Task: estimate the r²SCAN + SOC result for cubic Ba2ZnWO6 (space group Fm-3m, cubic).
Answer: valence-band spin-splitting energy 0.00 meV, valence-band spin-splitting coefficient α 0.00 eV Å, energy separation of the spin-split conduction bands 0.00 meV and spin-splitting coefficient αCB 0.00 eV Å

Q: What does r²SCAN + SOC give for Li2HfN2 (space group P-3m1)?
A: The valence-band spin-splitting energy is 0.00 meV, the valence-band spin-splitting coefficient α is 0.00 eV Å, the energy separation of the spin-split conduction bands is 0.00 meV and the spin-splitting coefficient αCB is 0.00 eV Å.

Q: What does r²SCAN + SOC give for orthorhombic CsLaMgTe3 (space group Cmcm, orthorhombic)?
A: The valence-band spin-splitting energy is 0.00 meV, the valence-band spin-splitting coefficient α is 0.00 eV Å, the energy separation of the spin-split conduction bands is 0.00 meV and the spin-splitting coefficient αCB is 0.00 eV Å.

Task: estimate the r²SCAN + SOC result for monoclinic C23H12OS2 (space group C2, monoclinic).
Answer: valence-band spin-splitting energy 0.00 meV and energy separation of the spin-split conduction bands 0.00 meV

Q: What does r²SCAN + SOC give for Na3Ca4(PO4)3(TeO3) (space group P63)?
A: The valence-band spin-splitting energy is 3 meV, the energy separation of the spin-split conduction bands is 20 meV and the spin-splitting coefficient αCB is 0.13 eV Å.

Q: What does r²SCAN + SOC give for monoclinic K2BaThSe4 (space group P2/m, monoclinic)?
A: The valence-band spin-splitting energy is 0.00 meV, the valence-band spin-splitting coefficient α is 0.00 eV Å, the energy separation of the spin-split conduction bands is 0.00 meV and the spin-splitting coefficient αCB is 0.00 eV Å.

Task: estimate the r²SCAN + SOC result for tetragonal NaAg2PSe4 (space group I-42m, tetragonal).
Answer: valence-band spin-splitting energy 3 meV, valence-band spin-splitting coefficient α 0.15 eV Å, energy separation of the spin-split conduction bands 0.00 meV and spin-splitting coefficient αCB 0.06 eV Å

Q: What does r²SCAN + SOC give for trigonal Ta3TeI3Br4 (space group P3m1, trigonal)?
A: The valence-band spin-splitting energy is 11 meV, the valence-band spin-splitting coefficient α is 0.15 eV Å, the energy separation of the spin-split conduction bands is 23 meV and the spin-splitting coefficient αCB is 0.09 eV Å.

Q: What does r²SCAN + SOC give for rhombohedral Ag7Nb(SO4)6 (space group R-3, rhombohedral)?
A: The valence-band spin-splitting energy is 0.00 meV, the valence-band spin-splitting coefficient α is 0.00 eV Å, the energy separation of the spin-split conduction bands is 0.00 meV and the spin-splitting coefficient αCB is 0.00 eV Å.

Q: What does r²SCAN + SOC give for triclinic C16H19BrN2O (space group P-1, triclinic)?
A: The valence-band spin-splitting energy is 0.00 meV, the valence-band spin-splitting coefficient α is 0.00 eV Å, the energy separation of the spin-split conduction bands is 0.00 meV and the spin-splitting coefficient αCB is 0.00 eV Å.

Task: estimate the r²SCAN + SOC result for rhombohedral ZnGaPS (space group R3m, rhombohedral).
Answer: valence-band spin-splitting energy 0.00 meV, energy separation of the spin-split conduction bands 0.00 meV and spin-splitting coefficient αCB 0.06 eV Å

Q: What does r²SCAN + SOC give for tetragonal CaPaO2N (space group I4/mcm, tetragonal)?
A: The valence-band spin-splitting energy is 0.00 meV, the valence-band spin-splitting coefficient α is 0.00 eV Å, the energy separation of the spin-split conduction bands is 0.00 meV and the spin-splitting coefficient αCB is 0.00 eV Å.

Task: estimate the r²SCAN + SOC result for triclinic C30H28N4 (space group P-1, triclinic).
Answer: valence-band spin-splitting energy 0.00 meV, valence-band spin-splitting coefficient α 0.00 eV Å, energy separation of the spin-split conduction bands 0.00 meV and spin-splitting coefficient αCB 0.00 eV Å

Q: What does r²SCAN + SOC give for monoclinic Ag2TeO3 (space group C2/m, monoclinic)?
A: The valence-band spin-splitting energy is 0.00 meV, the valence-band spin-splitting coefficient α is 0.00 eV Å, the energy separation of the spin-split conduction bands is 0.00 meV and the spin-splitting coefficient αCB is 0.00 eV Å.

Task: estimate the r²SCAN + SOC result for orthorhombic Lu3TaO7 (space group C2221, orthorhombic).
Answer: valence-band spin-splitting energy 0.00 meV, valence-band spin-splitting coefficient α 0.05 eV Å, ΔSO (conduction band) 0.26 eV, energy separation of the spin-split conduction bands 6 meV and spin-splitting coefficient αCB 0.17 eV Å

Q: What does r²SCAN + SOC give for triclinic C7H9BrClNO4 (space group P-1, triclinic)?
A: The valence-band spin-splitting energy is 0.00 meV, the valence-band spin-splitting coefficient α is 0.00 eV Å, the energy separation of the spin-split conduction bands is 0.00 meV and the spin-splitting coefficient αCB is 0.00 eV Å.

Q: What does r²SCAN + SOC give for orthorhombic CsSiBO4 (space group Pna21, orthorhombic)?
A: The valence-band spin-splitting energy is 0.00 meV and the energy separation of the spin-split conduction bands is 0.00 meV.

Task: estimate the r²SCAN + SOC result for monoclinic YS2 (space group P21/c, monoclinic).
Answer: valence-band spin-splitting energy 0.00 meV, valence-band spin-splitting coefficient α 0.00 eV Å, energy separation of the spin-split conduction bands 0.00 meV and spin-splitting coefficient αCB 0.00 eV Å

Task: estimate the r²SCAN + SOC result for trigonal Cs2KSb2Cl9 (space group P-3m1, trigonal).
Answer: valence-band spin-splitting energy 0.00 meV, valence-band spin-splitting coefficient α 0.00 eV Å, energy separation of the spin-split conduction bands 0.00 meV and spin-splitting coefficient αCB 0.00 eV Å

Task: estimate the r²SCAN + SOC result for Rb2IF (space group P4/nmm).
Answer: valence-band spin-splitting energy 0.00 meV, valence-band spin-splitting coefficient α 0.00 eV Å, energy separation of the spin-split conduction bands 0.00 meV and spin-splitting coefficient αCB 0.00 eV Å

Task: estimate the r²SCAN + SOC result for C8H12CdN8O4 (space group P21/c).
Answer: valence-band spin-splitting energy 0.00 meV, valence-band spin-splitting coefficient α 0.00 eV Å, energy separation of the spin-split conduction bands 0.00 meV and spin-splitting coefficient αCB 0.00 eV Å

Task: estimate the r²SCAN + SOC result for rhombohedral Cu3NbTe3Se (space group R3m, rhombohedral).
Answer: valence-band spin-splitting energy 6 meV, valence-band spin-splitting coefficient α 0.28 eV Å, energy separation of the spin-split conduction bands 0.00 meV and spin-splitting coefficient αCB 0.10 eV Å

Q: What does r²SCAN + SOC give for monoclinic HgGe2Br4 (space group Cm, monoclinic)?
A: The valence-band spin-splitting energy is 110 meV, the energy separation of the spin-split conduction bands is 62 meV and the spin-splitting coefficient αCB is 0.64 eV Å.

Task: estimate the r²SCAN + SOC result for Ga2Ti2O7 (space group P21/c).
Answer: valence-band spin-splitting energy 0.00 meV, valence-band spin-splitting coefficient α 0.00 eV Å, energy separation of the spin-split conduction bands 0.00 meV and spin-splitting coefficient αCB 0.00 eV Å